Calculated properties

r2SCAN+rVV10 run on monoclinic B1 H3 Li1 (space group P2₁/c) finished: energy of formation = -0.37 eV per atom